DFT results

DD-RSH-CAM with spin-orbit coupling run on silver bismuth sulfide (AgBiS2) in #15 finished: calculated energy by which the lowest direct gap exceeds the band gap with the DD-RSH-CAM functional = 0.37 eV
DD-RSH-CAM run on MgS2O7 in Pa-3 finished: calculated energy by which the lowest direct gap exceeds the band gap with the DD-RSH-CAM functional = 0.01 eV
DD-RSH-CAM with spin-orbit coupling run on GaCsGe4Se10 in #82 finished: calculated energy by which the lowest direct gap exceeds the band gap with the DD-RSH-CAM functional = 0.05 eV
DD-RSH-CAM with spin-orbit coupling run on BiY3O6 in #2 finished: calculated energy by which the lowest direct gap exceeds the band gap with the DD-RSH-CAM functional = 0.00 eV
DD-RSH-CAM with spin-orbit coupling run on ordered In0.5Al0.5N in #26 finished: calculated energy by which the lowest direct gap exceeds the band gap with the DD-RSH-CAM functional = 0.00 eV
DD-RSH-CAM with spin-orbit coupling run on ordered K1.2Li0.8BaMgH6 in #1 finished: calculated energy by which the lowest direct gap exceeds the band gap with the DD-RSH-CAM functional = 0.04 eV
DD-RSH-CAM with spin-orbit coupling run on ScGaN2 in Pna21 finished: calculated energy by which the lowest direct gap exceeds the band gap with the DD-RSH-CAM functional = 0.00 eV
DD-RSH-CAM run on TiLi2S3 in #12 finished: calculated energy by which the lowest direct gap exceeds the band gap with the DD-RSH-CAM functional = 0.12 eV
DD-RSH-CAM with spin-orbit coupling run on kesterite copper zinc silicon sulfide in #82 finished: calculated energy by which the lowest direct gap exceeds the band gap with the DD-RSH-CAM functional = 0.00 eV
DD-RSH-CAM with spin-orbit coupling run on BeSr2As2 in #72 finished: calculated energy by which the lowest direct gap exceeds the band gap with the DD-RSH-CAM functional = 0.21 eV
DD-RSH-CAM with spin-orbit coupling run on arsenolite (arsenic trioxide) in #227 finished: calculated energy by which the lowest direct gap exceeds the band gap with the DD-RSH-CAM functional = 0.06 eV
DD-RSH-CAM with spin-orbit coupling run on LuCuSe2 in C2/m finished: calculated energy by which the lowest direct gap exceeds the band gap with the DD-RSH-CAM functional = 0.08 eV
DD-RSH-CAM with spin-orbit coupling run on AgSr2AsTe in #194 finished: calculated energy by which the lowest direct gap exceeds the band gap with the DD-RSH-CAM functional = 0.00 eV
DD-RSH-CAM with spin-orbit coupling run on GaGeSe in #166 finished: calculated energy by which the lowest direct gap exceeds the band gap with the DD-RSH-CAM functional = 0.00 eV
DD-RSH-CAM with spin-orbit coupling run on AgAlTe2 in I-42d finished: calculated energy by which the lowest direct gap exceeds the band gap with the DD-RSH-CAM functional = 0.00 eV
DD-RSH-CAM with spin-orbit coupling run on BaLu2Hf4S12 in Cmcm finished: calculated energy by which the lowest direct gap exceeds the band gap with the DD-RSH-CAM functional = 0.48 eV
DD-RSH-CAM with spin-orbit coupling run on ordered Sn0.5Si0.5O2 in #109 finished: calculated energy by which the lowest direct gap exceeds the band gap with the DD-RSH-CAM functional = 0.00 eV
DD-RSH-CAM with spin-orbit coupling run on sodium lanthanum titanate (NaLaTi2O6) in #146 finished: calculated energy by which the lowest direct gap exceeds the band gap with the DD-RSH-CAM functional = 0.10 eV
DD-RSH-CAM with spin-orbit coupling run on Sc2IF5 in #123 finished: calculated energy by which the lowest direct gap exceeds the band gap with the DD-RSH-CAM functional = 0.00 eV
DD-RSH-CAM run on vanadium pentoxide (V2O5) in #12 finished: calculated energy by which the lowest direct gap exceeds the band gap with the DD-RSH-CAM functional = 0.16 eV
DD-RSH-CAM with spin-orbit coupling run on ZnBeS2 in P41212 finished: calculated energy by which the lowest direct gap exceeds the band gap with the DD-RSH-CAM functional = 0.00 eV
DD-RSH-CAM with spin-orbit coupling run on indium(I) tetrafluoroborate (InBF4) in #62 finished: calculated energy by which the lowest direct gap exceeds the band gap with the DD-RSH-CAM functional = 0.02 eV
DD-RSH-CAM with spin-orbit coupling run on HfMgN2 in #141 finished: calculated energy by which the lowest direct gap exceeds the band gap with the DD-RSH-CAM functional = 0.00 eV
DD-RSH-CAM with spin-orbit coupling run on huanzalaite (magnesium tungstate) finished: calculated energy by which the lowest direct gap exceeds the band gap with the DD-RSH-CAM functional = 0.09 eV
DD-RSH-CAM with spin-orbit coupling run on Al2BiLaO6 in #36 finished: calculated energy by which the lowest direct gap exceeds the band gap with the DD-RSH-CAM functional = 0.04 eV
DD-RSH-CAM with spin-orbit coupling run on Sr2Ag2SeSF2 in P4/nmm finished: calculated energy by which the lowest direct gap exceeds the band gap with the DD-RSH-CAM functional = 0.00 eV
DD-RSH-CAM with spin-orbit coupling run on cubic cadmium telluride finished: calculated energy by which the lowest direct gap exceeds the band gap with the DD-RSH-CAM functional = 0.00 eV
DD-RSH-CAM with spin-orbit coupling run on vanadyl arsenate (VO(AsO4)) in #85 finished: calculated energy by which the lowest direct gap exceeds the band gap with the DD-RSH-CAM functional = 0.23 eV
DD-RSH-CAM with spin-orbit coupling run on BeGa2Si2O8 in I41/acd finished: calculated energy by which the lowest direct gap exceeds the band gap with the DD-RSH-CAM functional = 0.08 eV
DD-RSH-CAM with spin-orbit coupling run on Zn3Li2K2S5 in #82 finished: calculated energy by which the lowest direct gap exceeds the band gap with the DD-RSH-CAM functional = 0.02 eV
DD-RSH-CAM with spin-orbit coupling run on ordered NaSe0.5S0.5 in #164 finished: calculated energy by which the lowest direct gap exceeds the band gap with the DD-RSH-CAM functional = 0.00 eV
DD-RSH-CAM with spin-orbit coupling run on lanthanum oxyorthosilicate (La2SiO5) in #14 finished: calculated energy by which the lowest direct gap exceeds the band gap with the DD-RSH-CAM functional = 0.05 eV